DFT-r2SCAN run on LuIr₃Be₂ (No. 191) finished: ΔH_f = -0.7 eV per atom